First-principles data

Within r2SCAN on r2SCAN+rVV10 geometries, intact adsorbed AlMe3 on amorphous HfO2 bearing 6.7 fluorine atoms per square nanometer (θ = 0.84 nm⁻²) (remark: one small patch, and a learned potential made the glass; the surface is metastable, as it has a lower form) is found to have an adsorbate-induced VL shift vs. the surface before adsorption of 0.05 eV.